Calculated properties

Compound, Case, Theory, Result
individual Cs atom on a free-standing 1H-MoS2 membrane with a defect cut from its upper face by removing one Mo and three S atoms bonded to it, where the adatom comes to rest after approaching the upper face, r2SCAN+rVV10, Bader charge of Cs 0.88 e; Hirshfeld moment of Cs 0.01 μB; net spin moment 1 μB; shortest Cs-S distance 3.55 Å; shortest Cs-Mo distance 4.01 Å
single Cs adatom on free-standing monolayer h-BN containing a B monovacancy with its 3 edge atoms substituted by O, at its landing site, r2SCAN+rVV10, Bader charge of Cs 0.27 e; Hirshfeld moment of Cs 0.65 μB; net spin moment 1 μB; shortest Cs-O distance 3.18 Å